{"formula": "aqueous [Ga(C2H4NO2)(H2O)4]²⁺", "case": "octahedral, singlet, ligand bound by 1 amine N and 1 carboxyl O; ligand, in any protonation state: glycinate", "xc": "B3LYP-D4/C-PCM with no outer waters", "highest harmonic wavenumber [cm-1]": 3794}
{"formula": "wurtzite ZnO", "case": "zinc–oxygen divacancy, charge-state-specific ground-state geometry", "xc": "DD-r²SCAN", "remark": "not checked against measurements", "lowest principal value of the elastic dipole (positive if it expands the crystal) (charge +1, Fermi level at the valence band top) [eV]": 9.1, "middle principal value of the elastic dipole (positive if it expands the crystal) (charge +1, Fermi level at the valence band top) [eV]": 10.6, "highest principal value of the elastic dipole (positive if it expands the crystal) (charge +1, Fermi level at the valence band top) [eV]": 12.2}
{"formula": "monoclinic (P21/c) ZrO2 with Gd on 6.25% of the cation sites and compensating vacancies on 1.56% of the O sites", "case": "stress-free, one quasi-random Zr30Gd2O63 cell", "xc": "r²SCAN+rVV10", "remark": "not checked against measurements", "mean optical permittivity": 4.80}
{"formula": "β-Si3N4(0001) with 6.0 NH2 and 6.0 NH per nm²", "case": "surface N atom (bonded to 2 H, and to C of the adsorbate; accepting an H bond from N; 0.7 Å above the adsorbate-free surface's top heavy atom) beside reacted W(CO)6 (turned into C6H2NO6W (with NH2 from the slab, on Si)), coverage 0.67 per nm²", "xc": "r²SCAN ΔSCF on r²SCAN+rVV10 geometries", "remark": "its lab check passed, but had no case like this; other products may be lower", "core-level N 1s binding energy (from the vacuum level of the adsorbate-free surface, calibrated to one measured line) [eV]": 403.73, "core-level N 1s binding-energy shift (relative to the substrate's own line) [eV]": 3.31, "initial-state part of the N 1s shift (relative to the substrate's own line) [eV]": 2.73, "final-state (screening) part of the N 1s shift (relative to the substrate's own line) [eV]": 0.58}
{"formula": "O_i in a-In-Ga-Zn-O (In:Ga:Zn = 5:1:3)", "case": "at a site where it rests at charge 0 as a peroxide ion, with O bonded to Zn at 2.02 Å, Zn at 2.03 Å, In at 2.40 Å, and O bonded to In at 2.13 Å, In at 2.14 Å", "xc": "HSE06 hybrid DFT", "remark": "a learned potential made the glass; not checked against measurements, and a related check on crystals missed; a single hole may be bound too weakly; one site in one model; includes a lasting rearrangement of the glass", "effective correlation energy U [eV]": -0.82}
{"formula": "one zinc atom incorporated in gamma-phase TiAl at the aluminum lattice site 2.7 Å below the (110) surface terminated by aluminum", "case": "indices in the basis of the four-atom cell's lattice vectors", "xc": "r²SCAN+rVV10 on rescaled rev-vdW-DF2 geometries", "remark": "the same calculation in rev-vdW-DF2 missed its lab check on pure metals; the slab may have a lower magnetic state", "substitution energy (Zn taken from solid Zn, Al returned to solid Al) [eV]": 0.44, "segregation energy (from the like site 5.5 Å deep, negative if this site is favored) [eV]": -0.01}
{"formula": "MoHCp2 adsorbed on Mo(110)", "xc": "r²SCAN+rVV10//rev-vdW-DF2", "remark": "the same calculation in rev-vdW-DF2 missed its lab check", "formation energy (against Mo(s), CH4(g) and H2(g)) [eV]": 8.74}
{"formula": "bcc Mo(110) / Al-terminated θ-CuAl2(110) junction", "case": "layers listed bottom to top, 11:4 commensurate supercell, up to 2.6% strain, close-packed directions misaligned by 13° between successive crystals", "xc": "r2SCAN meta-GGA", "remark": "an idealized interface; a lower structure may exist", "net Bader charge per area of the lower Mo [e/nm²]": -3.2, "net Bader charge per area of the upper CuAl2 [e/nm²]": 3.2}